Task: estimate the GGA-PBEsol result for the (100) surface of AuAl (P4/nmm) (10.6 Å film).
Answer: E_vac − EF 4.59 eV

Task: estimate the GAM result for Al at the Hg position (site 2 of 2) in ordered Cd₀.₂Hg₀.₈Te (Cm) (sublattice concentration 1/12) (remark: doubtful: it includes the strain energy of another functional's geometry).
Answer: substitution energy E_sub 0.59 eV

Q: What does GGA-PBEsol give for In₄Sn₄Bi₃Sb (P4̄3m)?
A: The formation enthalpy is 0.10 eV per atom.

Task: estimate the HSEsol result for a (001) thin film of Ir₂RhAl₈ (film thickness ~11 Å, plane indexed on the ordered lattice).
Answer: electronic DOS in a window of about ±0.2 eV centered on the Fermi energy 0.242 states/eV per atom

Task: estimate the r²SCAN+rVV10 result for a neutral Ge vacancy defect (next to 4 Si) in ordered Si₀.₅Ge₀.₂Sn₀.₃ (Imm2) (supercell size: 30 atoms).
Answer: theoretical gap between the highest occupied and lowest unoccupied levels 0.000 eV

Task: estimate the PBEsol+D3(BJ) result for a (110) thin film of CaCuBi (roughly 9 angstroms thick).
Answer: E_vac − EF 3.22 eV

Task: estimate the r²SCAN result for P at the C position (site 2 of 2) in Ta₄AlC₃ MAX phase (4.17% P substitution).
Answer: electronic DOS in a window of about ±0.4 eV centered on the Fermi energy 0.314 states/eV per atom

Task: estimate the vdW-DF-cx result for the HfRuSi (0 1 0) surface (Pnma) (4.0-Å-thick slab).
Answer: electronic DOS in a window of about ±0.2 eV centered on the Fermi energy 1.001 states/eV per atom